Computed values

P6_3mc ZnO with a substitutional Mo_Zn concentration of 5.9×10²⁰ cm⁻³ (1.39% of Zn sites), neutral dopants in a periodic supercell, lattice constants fixed at the undoped r2SCAN values, 3m site symmetry, without SOC; LAK on r2SCAN geometries (remark: not checked against measurements); calculated Mo d in-gap level position (majority spin, mean) relative to the valence band maximum 0.67 eV; calculated minimum energy of the spin-majority Mo d level in the band gap, measured from the valence band maximum 0.66 eV; calculated upper band edge of the in-gap Mo d level (majority spin) above the VB edge 0.67 eV; occupancy of the majority-spin Mo d-like gap state 100 %; Mo contribution to the Mo d level within the band gap, majority-spin channel 68 %
adsorbed Ni monomer on compressively strained Ir(111) (1.5%, biaxial); r2SCAN+rVV10 (remark: not checked against measurements); surface migration energy by the hopping mechanism, easiest direction 0.246 eV